TPSS run on MnSnS2 (C2/m) (remark: doubtful: it includes the strain energy of another functional's geometry) finished: ΔEf = -0.49 eV/atom